First-principles data

| compound | space group | method | remark | result |
|---|---|---|---|---|
| Tm-123 (Ba2TmCu3O7) | Pmmm | HSE06 | 4f moments left out | magnitude of the largest Cu magnetic moment within atomic spheres 0.65 Bohr magnetons |
| Pd2PtIn | Pmmn | r²SCAN | - | optical reflectivity R at 450 nm 53 %; optical reflectivity R at 550 nm 59 %; optical reflectivity R at 633 nm 62 %; optical reflectivity R at 650 nm 63 % |
| CuIn5Te8 | P-42m | r2SCAN+rVV10 | - | dE_g/dP 62.9 meV/GPa; computed V(dE_g/dV) -1.95 eV; computed slope of the minimum direct gap vs. ln(V/V0) -1.95 eV; bulk modulus (K) 31.0 GPa |
| NaPuTeSe | R3m | r2SCAN+rVV10 | - | effective density of states in the valence band at 300 K 2.2e+19 cm⁻³; ΔE to next VB (same spin) 0.08 eV; absolute VBM↑–VBM↓ separation 0.89 eV |
| WMo3B4 | Amm2 | r²SCAN | - | CIE L* 81; CIELAB a* 3; CIELAB b* 4; CIE 1976 a,b chroma 5 |
| Ba3Pd4Ag2 | C2/m | r²SCAN | - | main component Vzz of the EFG tensor at Ag 12.5 ×10²¹ V/m²; (Vxx − Vyy)/Vzz at the Ag site 0.69 |
| ScTaRu2 | P4/mmm | r²SCAN | - | density of states at the Fermi energy including spin-orbit interaction 0.19 per eV per atom; E_coh (SOC) 6.60 eV per atom |
| MgRu2Sb2 | I4/mmm | r²SCAN | - | heat of formation 0.01 eV per atom |
| TiRh2Zn | P4/mmm | r²SCAN | - | dNN(Ti–Rh) 2.62 angstrom; dNN(Rh–Zn) 2.63 angstrom |
| CaInSn | P63/mmc | r²SCAN | - | average QTAIM atomic volume of Ca 15.8 Å^3; average QTAIM atomic volume of In 30.1 Å^3; average QTAIM atomic volume of Sn 40.2 Å^3 |
| Pd6Cu5Au | Cmmm | r²SCAN | - | worst-axis resistivity scaling figure of merit ρ0 × λ 12.0 ×10⁻¹⁶ Ω m² |
| Ti3Ni2Si3 | Cmcm | r²SCAN | - | optical reflectivity R at 450 nm 46 %; optical reflectivity R at 550 nm 49 %; optical reflectivity R at 633 nm 51 %; optical reflectivity R at 650 nm 52 % |
| Rb2Ba2IrO6 | C2/m | HSE06 | - | computed direct gap Eg^dir 2.23 eV |
| PdAu15 | P-6m2 | r²SCAN | - | unscreened plasma frequency 7.71 eV; root-mean-square Fermi velocity 12.0 ×10⁵ m/s; product of resistivity and mean free path 10.2 ×10⁻¹⁶ Ω m²; min. plasma freq. 7.68 eV; largest principal value of ωp 7.73 eV; resistivity scaling figure of merit ρλ for the best axis 10.2 ×10⁻¹⁶ Ω m² |
| C24H16Cl4I2N4O4Ru2 | P-1 | r2SCAN+rVV10 | - | effective mass of electrons at an angle of 14° to the crystallographic a axis 3.9 m0; electron effective mass at 25° from the normal to the ac plane 4.6 m0; electron m* at 12° relative to [1−1−1] 28 m0 |
| RbAgNpSe3 | Cmcm | r2SCAN+rVV10 | - | average Bader charge of Rb 0.81 e; average Bader charge of Ag 0.16 e; average Bader charge of Np 1.89 e; average Bader charge of Se -0.96 e |